Simulation summary

| compound | case | functional | remark | result |
|---|---|---|---|---|
| an adlayer of C2H4 on Al/Rh-terminated RhAl(110) | 1.01 nm² cell | rev-vdW-DF2 | - | work function at a coverage of 1.0 per nm² 4.61 eV; mean atoms-in-molecules (Bader) net charge per adsorbate at 1.0 per square nanometre -0.16 e; work function at a coverage of 2.0 per nm² 4.27 eV; mean atoms-in-molecules (Bader) net charge per adsorbate at 2.0 per square nanometre -0.17 e; work function at a coverage of 3.0 per nm² 3.95 eV; mean atoms-in-molecules (Bader) net charge per adsorbate at 3.0 per square nanometre -0.18 e |
| a-In-Zn-O (cation ratio In:Zn = 1:3) | Zn atom (bonded to 4 O; 3.97 Å from the defect) at interstitial H (charge -1; as H on metal; nearest metals Zn at 1.6 Å, Zn at 1.8 Å, Zn at 1.8 Å, Zn at 2.5 Å and Zn at 3.3 Å) | LAK on r²SCAN geometries | such values missed their lab check; a learned potential made the glass; usually not the lowest form at this charge | electric quadrupole interaction constant C_Q(⁶⁷Zn) 20.2 MHz |
| one Rh atom on free-standing graphene with a single C vacancy, at 4% biaxial tension | at the transition state for passing through | r²SCAN+rVV10 | the spin state depends on the k-mesh | Hirshfeld moment on Rh 0.04 Bohr magnetons; M_tot 0 Bohr magnetons |
| bare Ru(0001) | inhibitor layer of 1,3-dimethylimidazol-2-ylidene (bound by IMe → C5H7N2* + ½ H2), 1.57 nm² cell, 0.6 molecules per nm² | r²SCAN+rVV10 | - | work function 4.12 eV |
| the gas-phase dissociation BeCl2 → BeCl + Cl | - | PBE0-D3(BJ)//ωB97X-D3(BJ) | not checked against measurements | bond dissociation energy at 0 K 5.43 eV |
| elementary step NH3* + * → NH2* + H* on tetragonal MoSi2(112) with Si termination | - | RPBE//rev-vdW-DF2 | - | reaction barrier measured from the adsorbed reactant 0.96 eV; apparent activation barrier, referenced to the gas-phase reactant 0.37 eV |
| CuAl2(001) surface reaction AlCl3* → AlCl2* + Cl* (θ phase, Al-terminated slab, 21.9 at./nm² of preadsorbed Cu) | lateral cell area: 1.46 nm² | RPBE//rev-vdW-DF2 | the layer has a lower arrangement that the search missed; the barrier may be too high, as the path starts above the reactants' lowest state; the saddle has no imaginary mode on a rigid slab; the surface itself rearranges; counts from the reactant's rearranged layer; the top may be too high, as its layer is in a higher form than the reactant's; the layer is metastable; the saddle is mainly another motion than the bond's breaking | apparent activation barrier, referenced to the gas-phase reactant -0.05 eV; TS energy shift, covered minus clean surface, gas-referenced 0.82 eV |
| clean (100)-oriented TiN surface | Cl atom (bonded to Ta, and to Ti of the surface; one of 4 alike) of intact adsorbed TaCl5, adsorbed at a surface density of 0.86 × 10¹⁴ per cm² | r²SCAN on r²SCAN+rVV10 geometries | - | ground-state Bader charge of Cl -0.64 e; q_Bader(Cl) with the core hole (hole charge included) -0.05 e; change in adsorbate Bader electron population from the ground state to the core-hole state (overestimates electron transfer) 0.71 |
| gas-phase dissociative electron attachment e⁻ + Ta(NEt)I3 → TaI3 + NEt⁻ | - | B2GP-PLYP-D3(BJ)//ωB97X-D3(BJ) | not checked against measurements; a ground state's spin is unsure | reaction threshold energy from thermochemistry at 0 K 6.56 eV |
| O-site vacancy in amorphous quaternary In–Ga–Zn–O, In:Ga:Zn = 5:1:3 | sample-averaged | DD-PBE0 | a learned potential made the glass; not checked against measurements | percolation barrier for migration, referenced to the deepest site, charge +2 1.42 eV |
| bare Mo(110) surface | reaction [C6H17N2Si]* + Mo(NMe2)4 → NMe2* + [C6H17N2Si]Mo(NMe2)3* (Mo(NMe2)4 = tetrakis(dimethylamido)molybdenum) at a full inhibitor layer of bis(dimethylamino)dimethylsilane (bound by SiMe2(NMe2)2 → SiC6H17N2* + ½ H2; 2.0 per nm²), slab cell with a surface area of 1.54 nm² | rev-vdW-DF2//r²SCAN+rVV10 | not checked against measurements; a structure isn't fully relaxed; from a constrained structure, not a true saddle | TS energy relative to separated reactants 3.33 eV |
| gas-phase negative ion formation via e⁻ + GeH3Cl → GeH3 + Cl⁻ | - | CCSD(T)//ωB97X-D3(BJ) | not checked against measurements | reaction threshold energy from thermochemistry at 0 K 0.55 eV |